Computed values

According to GGA-PBEsol, MnIrGa [I4mm] (lattice parameters set to MnCoGa values) has a lowest optical phonon at the zone centre (negative if imaginary) of 185.7 cm⁻¹.
According to AM05, Rb2SnF2Cl4 [C2/m] has a lowest optical phonon at the zone centre (negative if imaginary) of -57.40 cm⁻¹.
According to B3PW91, Be3ZnO4 [I-42m] has a calculated band gap of 6.60 eV.
At the GGA-PBEsol level, FrBiF6 [R-3] shows a lowest optical phonon at the zone centre (negative if imaginary) of 45.72 cm⁻¹, a mean electronic relative permittivity of 2.335, a long-wavelength refractive index (mean over directions) of 1.528 and a birefringence (extraordinary less ordinary index) of 0.007.